Calculated properties

[GGA-PBEsol] LaSmMn2Ga2 [P4mm], 1 + 1 superlattice: net magnetization = 1.84 μ_B/atom
[PBEsol+D3] NaLiPbGeCl₆ [R3] (remark: doubtful: it includes the strain energy of another functional's geometry): ΔH_f = -1.47 eV/atom